- AlCrO3 in R3c, temperature: 600, mass of: Al, mass: 52.0: Boltzmann equation in r2SCAN+U, with Al's mass set to 52 (remark: without scattering by spins) r2SCAN+U phonon thermal conductivity in the b direction at 600 K from the Boltzmann transport equation with one element's atomic mass changed 12.35 W/(m·K), phonon thermal conductivity in the c direction at 600 K from the BTE with r2SCAN+U force constants and an artificial mass for one element 13.53 W/(m·K)